Calculated properties

Task: estimate the HSE06 on r²SCAN geometries result for InGaZnO4 in the R3m structure with 11.1% B occupancy of the Zn positions (dopant density 1.4×10²¹ cm⁻³) (crystalline, Ga and Zn in distinct layers, ordered neutral dopants, lattice constants fixed at pristine r2SCAN values, dopant site symmetry m, SOC neglected) (remark: not checked against measurements; another form is close in energy, and other methods may prefer it).
Answer: number of conduction-band electrons per donor 1

Task: estimate the LDA result for anatase-phase TiO2 in which 1 Mg and 1 W replace Ti atoms in a cell of 16 formula units (stress-free, lowest-energy arrangement identified) (remark: the same calculation in r2SCAN+rVV10 missed its lab check; these methods wrongly put other TiO2 phases below rutile).
Answer: E_rel (rutile reference) 1.9 meV per formula unit

Q: What does r²SCAN+rVV10 give for a free-standing (010) film of 6 cation layers cut from polar orthorhombic (Pca21) ZrO2 (polar axis c, 2×1 cell, bare, doped with 2 Al for Zr and 1 O vacancy per 54 Å² cell, dopants in the second cation layer) (remark: not checked against measurements)?
A: The reaction energy for Al doping from corundum with monoclinic ZrO2 as the by-product is 0.586 eV per Al and the E_vac offset change vs. undoped film (dopant-side face − far face) is -0.44 eV.

Q: What does harmonic transition-state theory on rev-vdW-DF2 give for SiFN(CH3)2* dissociation into N(CH3)2* + SiF* on the silicon-terminated (210) surface of HfSi (b < c < a setting) (remark: this method missed its lab check on barriers; the saddle has no imaginary mode on a rigid slab)?
A: The base-10 logarithm of the forward reaction rate constant in s⁻¹ at 200 °C is 3.1, the base-10 logarithm of the forward reaction rate constant in s⁻¹ at 300 °C is 5.1, the base-10 logarithm of the forward reaction rate constant in s⁻¹ at 400 °C is 6.5 and the base-10 logarithm of the per-site reverse rate constant in s⁻¹ at 300 °C and unit coverages is 10.5.

Q: What does r²SCAN+rVV10//rev-vdW-DF2 give for the reaction Hf(NH3)I4* → HfI4* + NH3* on Hf/N-terminated HfN(100) (remark: this method puts whole depositions too far uphill)?
A: The reaction energy E_rxn, non-interacting separate adsorbates is -0.05 eV.

Q: What does DD-r²SCAN give for As_Ga–H_i in cubic GaAs (net magnetization 1 μB (q = 0), 0 μB (q = -1)) (remark: one charge is never the lowest (negative U))?
A: The (0/-) level relative to the valence band maximum is 1.07 eV and the (0/-) level's depth below the conduction band minimum is 0.28 eV.

Task: estimate the r²SCAN+rVV10 result for initially bare Si(111), with adatoms and rest atoms (2×2), after adsorbing 3.9 Cl per nm² (1.53 nm² cell) (remark: this method missed its lab check on level shifts).
Answer: surface-modification-induced change in vacuum level relative to the electrostatic potential at the slab center 0.47 eV

Task: estimate the PBEsol + defect scattering theory result for the point defect N_i in Al2 Pt1 (Fm-3m, cubic) (with one Pt atom displaced off-site) (remark: not checked against measurements; less reliable, as a host atom has left its site).
Answer: dilute-limit defect resistivity per at.% 18.2 μΩ cm per at.%

Q: What does r²SCAN+rVV10 give for the band of the antisymmetric deformation of CH3 bonded to Si (2 modes per cell) at the reacting site after the step SiHMe3 → SiMe3* + H* on pristine Mo(110) (1.1 nm² supercell) (remark: such values missed their lab check in r2SCAN+rVV10; the product may have lower forms)?
A: The harmonic wavenumber of the lowest mode in the band is 1429 cm⁻¹ and the ν̃_harm of the band's highest-wavenumber component is 1442 cm⁻¹.

Q: What does TASK give for an O monovacancy near the interface of HfO2-capped, Ga-terminated GaAs(001) (3.5 Å into the amorphous HfO2 from interface 2, the lower cation-terminated (001) face of GaAs against HfO2, at a site bonded to 2 Hf) (remark: one site in one model; one charge is only metastable; the glass itself may hold the carrier; includes a wider rearrangement of the stack; the defect moves or rebonds away from this site; a lower structure may be missing; the same calculation in HSE06 missed its lab check)?
A: The (+2/0) charge transition level above the VBM of GaAs is 2.44 eV.

Task: estimate the RPBE ΔSCF on r²SCAN+rVV10 geometries result for an O atom (bonded to N) of intact adsorbed Co(CO)3(NO) on (2×2)-O/Ru(0001) (0.25 ML, hcp hollow) (adsorbate coverage of 0.99 per nm²) (remark: not checked against measurements).
Answer: O 1s BE shift (after adding the work function of the surface without adsorbates, reference: O attached to N in Co(CO)3(NO) vapor) -2.51 eV

Task: estimate the RPBE at r²SCAN's lattice result for C_O–La_Hf in Hf1 O4 Zr1 (Pc, monoclinic) (orthorhombic (polar), (001) planes occupied alternately by Hf and Zr, defect charge -1, O site with CN = 4, C1 local symmetry).
Answer: carbon–oxygen bond distance in the defect center 1.556 Å

Q: What does optB88-vdW on rev-vdW-DF2 geometries give for an ordered monolayer of the thiol C7H8S (R-SH → RS* + H*, R = benzyl, H* on a surface anion) on bare rutile TiO2(110) (packing density 2.61 molecules/nm², 1 per supercell) (remark: this kind of calculation missed its lab check; sensitive to the slab's thickness; such changes were mostly too negative)?
A: The work function shift ΔΦ on coating (vacuum-level step, excluding band bending) is -0.58 eV.

Task: estimate the r²SCAN+rVV10 result for a gain peak (mostly the C-H stretch of CH3 bonded to N; the 3rd highest in wavenumber of 3 such) in the infrared difference spectrum (after less before, reacting groups only, field normal to the surface, 20 cm-1 line width) of the step O-H* + Hf(NMe2)4 → O-Hf(NMe2)3* + HNMe2 on hydroxylated MgO(111), with 13.1 bridging OH per nm² (0.9 nm² cell) (remark: such values missed their lab check in r2SCAN+rVV10; the product may have lower forms).
Answer: harmonic frequency ω 2868 cm⁻¹

Q: What does HSE06 give for Ni on Si's site in Si2N2O (Cmc21) (charge -1, spin 3/2, about C1 symmetry, nucleus: O with 2 Si at 1.62 to 1.63 Å, 4.33 Å from the atom with the most spin)?
A: The Fermi contact hyperfine coupling a_iso of ¹⁷O is -0.81 MHz, the ¹⁷O anisotropic hfi parameter (A∥ − a)/2 is -0.44 MHz, the eQV_zz/h at the ¹⁷O nucleus is -5.18 MHz, the ηQ is 0.07, the atomic spin population (Voronoi partitioning) is 0.007 electrons and the l = 1 component of the spin population in the atom's PAW sphere is 0.005 electrons.

Q: What does transition-state theory on RPBE//r²SCAN+rVV10 give for the reaction O-H* + WF6 → O-WF5* + HF (first ligand exchange) on GaN(0001) with OH on 75% and H2O on 25% of the top-layer Ga atoms (surface cell area 1.05 nm²) (remark: r2SCAN+rVV10 missed its lab check on barriers; a higher saddle may lie on the way; other bonds change too; the polar slab has an unscreened field)?
A: The log10(rate/s⁻¹) per free site from the gas at 1 Torr, 200 °C is -10.8, the log10(rate/s⁻¹) per free site from the gas at 1 Torr, 300 °C is -8.9 and the log10(rate/s⁻¹) per free site from the gas at 1 Torr, 400 °C is -7.5.

Task: estimate the rev-vdW-DF2 result for the CH4/CoAl(110) adsorption system (Al/Co-terminated, 7.7 CH3/nm² preadsorbed) (0.91 nm² surface supercell).
Answer: length of the C–H bond in the adsorbed state 1.10 Å

Task: estimate the HSE06 on r²SCAN geometries result for a Ga atom (bonded to 4 O; 3.94 Å from the defect) at an O vacancy with one H 2.5 Å away (charge -1; as H on metal; the missing O was bonded to 2 Ga and 1 Zn; the metals nearest to the vacant site are Ga at 1.4 Å, Zn at 1.6 Å, Ga at 2.9 Å, Ga at 3.4 Å and Zn at 3.4 Å) in a-In–Ga–Zn–O with cation ratio In:Ga:Zn = 2:3:1 (remark: such values missed their lab check; a learned potential made the glass; metals trap two of the electrons, and in HSE06 such forms are almost never as stable as charge +1; the sign means little, as η is near 1).
Answer: ⁷¹Ga quadrupolar coupling constant C_Q -7.9 MHz

Q: What does HSE06 give for monoclinic (P21/c) Hf0.5Zr0.5O2 with Ca on 3.12% of the cation sites and Ta on 6.25% of the cation sites (stress-free, one quasi-random Zr15Hf14Ta2CaO64 cell) (remark: not checked against measurements)?
A: The shortest lattice parameter of the pseudocubic cell is 5.136 Å, the pseudocubic lattice parameter bpc, with apc ≤ bpc ≤ cpc is 5.186 Å and the largest of the three pseudocubic cell lengths is 5.311 Å.

Q: What does HSE06 give for C_O–Ta_Zr in monoclinic ZrO2 (P21/c, monoclinic) (charge 0, spin 1/2, on the O site with 4 Zr at a mean 2.21 Å, about C1 symmetry, nucleus: O with 4 Zr at 2.15 to 2.27 Å, 2.76 Å from the atom with the most spin) (remark: this charge is never the stable one)?
A: The Fermi contact hyperfine coupling a_iso of ¹⁷O is -4.71 MHz, the ¹⁷O anisotropic hfi parameter (A∥ − a)/2 is -3.25 MHz, the eQV_zz/h at the ¹⁷O nucleus is -0.73 MHz, the ηQ is 0.44, the atomic spin population (Voronoi partitioning) is 0.019 electrons and the local s-channel spin population (PAW-sphere projection) is 0.001 electrons.

Q: What does HSE06 give for Ba_Hf–C_O in monoclinic HfO2 (P21/c, monoclinic) (charge +1, spin 1/2, on the O site with 3 Hf at a mean 2.08 Å, about C1 symmetry, nucleus: Ba with 8 O at 2.37 to 3.33 Å, part of the defect, 3.08 Å from the atom with the most spin) (remark: this charge is never the stable one; the isotropic part lacks core polarization)?
A: The isotropic ¹³⁷Ba hyperfine coupling a is 11.9 MHz and the anisotropic ¹³⁷Ba hyperfine parameter b (A∥ = a + 2b) is 5.91 MHz.

Q: What does LAK on r²SCAN geometries give for an O atom (bonded to 4 In; 3.54 Å from the defect) at an O vacancy (charge +2; the missing O was bonded to 4 In; nearest metals In at 2.3 Å, In at 2.7 Å, In at 2.7 Å, In at 2.9 Å and In at 3.5 Å) in amorphous indium zinc oxide with an atomic In:Zn ratio of 5:1 (remark: such values missed their lab check; a learned potential made the glass; includes a lasting rearrangement of the glass)?
A: The electric quadrupole coupling constant C_Q of the O-17 nucleus is -1.43 MHz.

Q: What does r2SCAN give for Mg on Si's site next to a vacancy of O in alpha-quartz SiO2 (P3221) (net spin 1 μB at charge -1 and 0 μB at charge -2, in a metastable form at charge -2) (remark: such values missed their lab check)?
A: The PL FWHM (0 K, hole capture, initial charge -2) is 0.66 eV.

Q: What does HSE06 on r²SCAN geometries give for an Ni atom dissolved interstitially in amorphous ZnSnO3 (charge state +2, averaged over cells) (remark: not checked against measurements; a learned potential made the glass; a lower path may be missing)?
A: The ΔE‡ for 10 Å migration from the lowest-energy site is 2.04 eV.

Task: estimate the HISS result for a V_O + NH complex near the a-HfO2/a-SiO2 interface (1.2 Å from interface 1 on the amorphous HfO2 side) (remark: one site in one model; its depth differs with its charge; not checked against measurements).
Answer: EB vs. free NH radical, positive if bound, constant charge +1 4.22 eV

Task: estimate the rev-vdW-DF2 result for the reaction Cu(hfac)(cod)(g) + 3 Al(CH3CH(CH2)CH3)3(g) → CuAl2(s) + Al(CH3CH(CH2)CH3)2(hfac)(g) + cod(g) + 7/2 CH3CH(CH3)CH3(g) + 7/2 CH3C(CH2)CH3(g) (cod: 1,5-cyclooctadiene, hfac: hexafluoroacetylacetonate) (remark: this method missed its lab check, putting depositions too far uphill).
Answer: reaction energy (electronic) -2.48 eV, free energy change of the reaction at 200 °C, 1 bar of each gas -6.19 eV, free energy change of the reaction at 300 °C, 1 bar of each gas -6.92 eV and free energy change of the reaction at 400 °C, 1 bar of each gas -7.64 eV

Q: What does PBEsol give for a lone Ag ad-atom on Hf(0001)?
A: The shortest adatom–Hf bond length at the global-minimum site is 2.81 Å, the adsorption height at the most stable site, measured from the clean surface's topmost atom is 2.10 Å, the absolute value of the Hirshfeld-projected spin moment on the adatom, most stable site is 0.00 Bohr magnetons and the relative energy of the hcp site with respect to the fcc site is 0.057 eV.

Q: What does TASK on r²SCAN geometries give for Pmc21 MgZnO2 doped with 2.6×10^21 cm^-3 H on O sites (6.25% substitution) (ordered alloy, periodic array of neutral dopants, site beside 2 Mg and 2 Zn, at the undoped r2SCAN lattice, site symmetry m, no spin-orbit coupling) (remark: the same calculation in HSE06 missed its lab check; another form is close in energy, and other methods may prefer it)?
A: The m*_opt along a (rigid-band model of the undoped host at the same electron density) is 0.585 m_e, the optical effective mass along b of the undoped host in the rigid-band approximation at the same electron concentration is 0.621 m_e and the optical effective mass along the c axis (undoped host, rigid bands, same electron concentration) is 0.593 m_e.

Q: What does binary-encounter-Bethe (BEB) theory on G0W0 levels//ωB97X-D3(BJ) give for gaseous LaCp2Br (name: bromobis(cyclopentadienyl)lanthanum) (remark: not checked against measurements)?
A: The electron-impact ionisation rate coefficient for Maxwellian electrons at kT = 2 eV is 1.7e-15 m³/s, the electron-impact ionisation rate coefficient for Maxwellian electrons at kT = 3 eV is 1.1e-14 m³/s, the electron-impact ionisation rate coefficient for Maxwellian electrons at kT = 5 eV is 6.1e-14 m³/s and the electron-impact ionisation rate coefficient for Maxwellian electrons at kT = 10 eV is 2.7e-13 m³/s.

Task: estimate the HSE06 on r²SCAN geometries result for an O atom (bonded to 2 In and 2 Ga; to 2 In and 1 Ga without the defect; 2.64 Å from the defect) at an O vacancy holding two H (charge +2; as one H on metal and a hydroxyl; the missing O was bonded to 3 Ga; nearest metals Ga at 2.0 Å, Ga at 2.1 Å, Ga at 2.3 Å, Ga at 2.8 Å and Ga at 3.1 Å) in amorphous In-Ga oxide (In:Ga = 1:2) (remark: such values missed their lab check; a learned potential made the glass).
Answer: electric quadrupole coupling constant C_Q of the O-17 nucleus 3.87 MHz

Q: What does PBE0-D3(BJ)/SMD//B3LYP-D4 give for the oxidative attack of H2O2 on the In–P bond of the In(OH)2(H2O)–PH2 cluster model of InP in water (non-concerted oxidation, 1 mol dm⁻³ etchant, no further explicit water molecules) (remark: this method missed its lab check; B3LYP-D4 and ωB97M-V disagree, so the saddle may be misplaced; the metal has fewer neighbors than in many solids, so may react far more easily than its film; the metal may hold too few waters; ωB97M-V's barriers on metals are below measured ones)?
A: The overall free-energy barrier ΔG‡ (25 °C, largest climb from the reactants or any earlier minimum) is 113.1 kJ/mol and the log10 of the reaction rate per bond in 1/s from the Eyring equation at 25 °C with 1 M etchant is -7.0.

Q: What does r2SCAN give for interstitial B in MoSi2 (I4/mmm) (most stable site, B next to 4 Si and 4 Mo, B taken from B2H6 with release of H2) (remark: not checked against measurements)?
A: The dissolution energy neglecting zero-point vibrations is 2.21 eV and the zero-point-corrected energy of solution ΔE_sol is 1.89 eV.